crystal & symmetry & case & theory & remark & result \\
\hline
monoclinic AgIn & C2/m, monoclinic & - & SCAN & - & density of states within about 0.2 eV of the Fermi energy 0.346 states/eV per atom; Fermi velocity averaged over the Fermi surface 11.42 10⁵ m/s \\
GaSb & P4/mmm & on the lattice of AlSb & r2SCAN & - & density of states within about 0.2 eV of the Fermi energy 0.496 states/eV per atom; Fermi velocity averaged over the Fermi surface 13.67 10⁵ m/s \\
hexagonal rhenium diboride & - & +1% [1-100] uniaxial strain & PBEsol+SOC & - & density of states within about 0.2 eV of the Fermi energy 0.218 states/eV per atom \\
orthorhombic YRe$_2$SiC & Cmcm, orthorhombic & -0.75% [100] uniaxial strain & PBEsol & - & density of states within about 0.2 eV of the Fermi energy 0.446 states/eV per atom; strain energy 0.638 meV per atom; uniaxial tensile stress (negative in compression) -1.284 GPa \\
anti-NiAs-type niobium nitride & - & initial structure: NiAs type & r2SCAN & - & density of states within about 0.2 eV of the Fermi energy 0.291 states/eV per atom; Fermi velocity averaged over the Fermi surface 4.178 10⁵ m/s \\
trigonal HfTi$_2$WN$_4$ & P3m1, trigonal & pressurized to 4.5 GPa & LDA & - & density of states within about 0.2 eV of the Fermi energy 0.511 states/eV per atom \\
monoclinic AgInCuSn & Pm, monoclinic & - & PBE & - & density of states within about 0.2 eV of the Fermi energy 0.366 states/eV per atom \\
CaIn2Si2 & P4mm & +1% biaxial strain in the (001) plane & PBE & doubtful & density of states within about 0.2 eV of the Fermi energy 0.158 states/eV per atom \\
rhombohedral BiAlAsSb & R3m, rhombohedral & - & r²SCAN+SOC & - & density of states within about 0.2 eV of the Fermi energy 0.462 states/eV per atom; Fermi velocity averaged over the Fermi surface 9.541 10⁵ m/s \\
rhombohedral PdCo$_3$GeSi$_3$ & R3, rhombohedral & (0001) in-plane biaxial strain of -1% & PBEsol & - & density of states within about 0.2 eV of the Fermi energy 0.443 states/eV per atom \\
orthorhombic Cd$_5$ZnP$_2$BiAs & Amm2, orthorhombic & - & r²SCAN+D3(BJ) & - & density of states within about 0.2 eV of the Fermi energy 0.065 states/eV per atom \\
alpha-Sn & Fd-3m & +3% uniaxial strain along [111] & r2SCAN & - & density of states within about 0.2 eV of the Fermi energy 0.044 states/eV per atom \\
orthorhombic tin antimonide (SnSb) & Pmna, orthorhombic & -3% biaxial strain in (001), no Poisson relaxation & PBE & doubtful: the k-mesh, or the interpolation on it, may be too coarse & density of states within about 0.2 eV of the Fermi energy 0.538 states/eV per atom \\
hexagonal gold monoselenide (AuSe) & P6$_3$/mmc, hexagonal & - & PBE+D4 & - & density of states within about 0.2 eV of the Fermi energy 0.640 states/eV per atom; relative energy E$_{rel}$ vs. the C2/m (form 1) polymorph 173.4 meV per atom \\
monoclinic MnFe$_2$PdNi$_2$ & Cm, monoclinic & (001) in-plane biaxial strain of +2.4% & LDA & - & density of states within about 0.2 eV of the Fermi energy 1.057 states/eV per atom; near-E$_F$ spin polarization 12.18 %; largest on-site spin moment 2.942 Bohr magnetons \\
Ti3Mo2Cu5 & P3m1 & at 10 GPa & AM05 & doubtful: the average over energy may be far from the value at the Fermi level itself, and can even change the other way & density of states within about 0.2 eV of the Fermi energy 0.921 states/eV per atom \\
NbCrC & P3m1 & - & PW91 & - & density of states within about 0.2 eV of the Fermi energy 0.478 states/eV per atom; Fermi velocity averaged over the Fermi surface 3.783 10⁵ m/s \\
orthorhombic TiV$_2$WN$_4$ & Pmm2, orthorhombic & (001) in-plane biaxial strain of -0.8% & WC & - & density of states within about 0.2 eV of the Fermi energy 0.160 states/eV per atom \\
cubic Li$_2$CuGe & F-43m, cubic & keeping the Li$_2$AuGe lattice & PBE & - & density of states within about 0.2 eV of the Fermi energy 0.301 states/eV per atom; Fermi velocity averaged over the Fermi surface 8.506 10⁵ m/s; directionally averaged bare plasma frequency 6.224 eV; directionally averaged resistivity–mean free path product 11.20 10⁻¹⁶ Ω m² \\
monoclinic Zr$_3$Ti$_2$N$_5$ & C2/m, monoclinic & strained +2.25% in shear between [001] and [010] & r2SCAN & - & density of states within about 0.2 eV of the Fermi energy 0.385 states/eV per atom; strain energy 3.328 meV per atom; shearing stress (τ) 4.226 GPa \\
Cr3MnSi4 & R3 & -0.8% biaxial strain in the (0001) plane & PBE & - & density of states within about 0.2 eV of the Fermi energy 0.916 states/eV per atom; near-E$_F$ spin polarization 10.46 % \\
cubic YIn$_3$N$_4$ & Pm-3m, cubic & - & LDA & doubtful & density of states within about 0.2 eV of the Fermi energy 0.018 states/eV per atom \\
rhombohedral ZrPd$_4$AuZn$_2$ & R-3m, rhombohedral & pressurized to 5 GPa & PBEsol & - & density of states within about 0.2 eV of the Fermi energy 0.553 states/eV per atom \\
tetragonal PbCu$_2$ & I4/mmm, tetragonal & - & PBE & - & density of states within about 0.2 eV of the Fermi energy 0.401 states/eV per atom; Fermi velocity averaged over the Fermi surface 9.279 10⁵ m/s \\
orthorhombic BiVSe$_4$ & Cmmm, orthorhombic & keeping the BiNbSe$_4$ lattice & PW91 & - & density of states within about 0.2 eV of the Fermi energy 0.743 states/eV per atom \\
VSSe & - & sheet & PBE & - & density of states within about 0.2 eV of the Fermi energy 0.580 states/eV per atom; near-E$_F$ spin polarization -5.17 %; largest on-site spin moment 0.473 Bohr magnetons \\
Co2Pd & Cmcm & spins ferromagnetic & PBEsol & - & density of states within about 0.2 eV of the Fermi energy 0.827 states/eV per atom; near-E$_F$ spin polarization -65.48 %; largest on-site spin moment 1.809 Bohr magnetons \\
monoclinic Ga$_2$AlInAsBi$_3$ & Cm, monoclinic & -1% [010] uniaxial strain & PBE & doubtful & density of states within about 0.2 eV of the Fermi energy 0.073 states/eV per atom \\
orthorhombic Mn$_3$Co$_3$Al$_2$N$_2$ & Pmmm, orthorhombic & keeping the Mn$_3$Co$_3$Ga$_2$N$_2$ lattice & PBEsol & - & density of states within about 0.2 eV of the Fermi energy 0.795 states/eV per atom; near-E$_F$ spin polarization -4.78 %; largest on-site spin moment 0.814 Bohr magnetons \\
tetragonal CaTi$_3$O$_6$ & P4/mmm, tetragonal & keeping the BaTi$_3$O$_6$ lattice & vdW-DF-cx & - & density of states within about 0.2 eV of the Fermi energy 0.409 states/eV per atom; near-E$_F$ spin polarization 74.38 %; largest on-site spin moment 1.655 Bohr magnetons \\
LiNiOS & R3m & at 16 GPa & RPBE & - & density of states within about 0.2 eV of the Fermi energy 0.536 states/eV per atom; Fermi velocity averaged over the Fermi surface 2.872 10⁵ m/s \\
Pb5C4Ge & R3m & - & r²SCAN+rVV10 & - & density of states within about 0.2 eV of the Fermi energy 0.174 states/eV per atom \\